DFT-PBEsol gives an atomically thin sheet of ScAsSe2Te (remark: doubtful) an E_vac − E_VBM of 6.3 eV.
HSE06+D3(BJ) gives an atomically thin sheet of Sn2Cd2P2IBr (remark: doubtful) an E_vac − E_VBM of 5.6 eV.
WC predicts that a sheet of HfS2 has an E_vac − E_VBM of 6.3 eV.
PW91 gives a sheet of In2SeS (remark: doubtful) an E_vac − E_VBM of 6.3 eV.